{"compound": "V2NiAl", "space_group": "P4/mmm", "method": "r²SCAN", "CIE 1976 lightness": 78, "colour parameter a*": 0.00, "CIE b*": 1, "chroma C*": 1}
{"compound": "Ni5SiP", "space_group": "P4/mmm", "method": "r²SCAN", "CIE 1976 lightness": 81, "colour parameter a*": -1, "CIE b*": 5, "chroma C*": 5}
{"compound": "Tm4Os7Ge6", "space_group": "Im-3m", "method": "r²SCAN", "CIE 1976 lightness": 73, "colour parameter a*": -1, "CIE b*": 3, "chroma C*": 3}
{"compound": "Y2CSb", "space_group": "R-3m", "method": "r²SCAN", "CIE 1976 lightness": 76, "colour parameter a*": -3, "CIE b*": 4, "chroma C*": 5}
{"compound": "Sc2Rh5ZnGe2", "space_group": "P4/mbm", "method": "r²SCAN", "CIE 1976 lightness": 79, "colour parameter a*": 1, "CIE b*": 7, "chroma C*": 7}
{"compound": "cerium tetraboride", "space_group": "P4/mbm", "method": "r²SCAN", "CIE 1976 lightness": 79, "colour parameter a*": -5, "CIE b*": 2, "chroma C*": 6}
{"compound": "TlBa4Bi3O12", "space_group": "C2/m", "method": "r²SCAN", "CIE 1976 lightness": 42, "colour parameter a*": 1, "CIE b*": -8, "chroma C*": 8}
{"compound": "Ba2Zn3Al", "space_group": "Fmmm", "method": "r²SCAN", "CIE 1976 lightness": 81, "colour parameter a*": -2, "CIE b*": 19, "chroma C*": 20}